DFT results

| crystal | symmetry | case | theory | remark | electron effective mass [m_e] |
|---|---|---|---|---|---|
| sodium yttrium chloride (Na3YCl6) | R-3 | - | WC | doubtful | 2.68 |
| Pb3SnS3Se | R3m | - | HISS+SOC | doubtful: the gap is so narrow that the bands may be inverted | 0.08 |
| lithium orthoniobate (Li3NbO4) | Pmn2_1 | - | r2SCAN | - | 3.51 |
| Zr3Mn3Ir3SiGe2 | Imm2 | - | HSE06 | - | 0.70 |
| Bi6Se4S2Te3 | Cm | - | r²SCAN+D3(BJ) | - | 0.17 |
| Cs2LiSb | Cmcm | - | r2SCAN | - | 0.22 |
| Cd4AtCl7 | P1 | - | optPBE-vdW | - | 0.42 |
| In3Ga2P5 | I-4m2 | - | r2SCAN | - | 0.10 |
| Ca3HfSn2N6 | C2/m | - | r2SCAN | - | 0.26 |
| Cs3Ag3AsP | R3m | - | mTASK | - | 0.45 |
| Mg2Ga2AlVS6Se2 | Cm | - | r2SCAN | - | 0.84 |
| Ca6S2OCl6 | P-31m | - | PBEsol+D3 | - | 0.68 |
| indium sulfide (In2S3) | Cm | 2D sheet, N = 3 layers | rVV10 | doubtful | 0.40 |
| Ga8Se3S5 | Cm | - | r²SCAN+D3(BJ) | doubtful | 0.45 |
| CsKLiAlH6 | F-43m | - | HSE06 | - | 0.44 |
| Rb5K3Th2Se8 | P1 | - | r2SCAN | - | 0.53 |
| RbCuH2 | Fd-3m | - | PBEsol | - | 0.23 |
| TlInCl6 | C2 | - | LDA | - | 0.70 |
| CsRb2I3Br6 | C2/m | - | r2SCAN | - | 0.91 |
| GaAl2As3 | Cmc2_1 | - | HSEsol | - | 0.29 |
| Cs4Ca2Cl4IBr3 | Amm2 | - | r2SCAN | - | 0.38 |
| CdI2-type silicon disulfide | - | 2D sheet, N = 2 layers | LDA | - | 0.27 |
| TiCl2 | Cm | - | rev-vdW-DF2 | doubtful: it relaxed to a cell whose proportions differ from the given one's by over 8% | 1.19 |
| Ba3CaPd2O6 | C2 | - | revTPSS | - | 0.72 |
| Na2CdSiSe2S2 | C2 | - | LDA | - | 0.23 |
| Lu8O8H7F | R3m | - | HSE06 | - | 0.85 |
| SrAl2Ge2O8 | P-3 | - | rev-vdW-DF2 | - | 0.44 |
| Ga2Al2NP3 | Cm | - | r2SCAN | - | 0.33 |
| Sn3GeRuP4 | P1 | - | r2SCAN | doubtful | 0.23 |
| MgBi2F12 | P-1 | - | r²SCAN+D3(BJ) | - | 0.96 |
| Y2Ag2Te3S | Cm | - | r2SCAN | - | 0.60 |
| Cs2Se3 | Cmc2_1 | - | PBEsol | - | 0.49 |